First-principles data

Be2Zn3Se2Te3 (R3m) by PBEsol+U → electron effective mass m* 0.13 m_0
TaSbO5 (I4mm) by DFT (PBE) → electron effective mass m* 0.84 m_0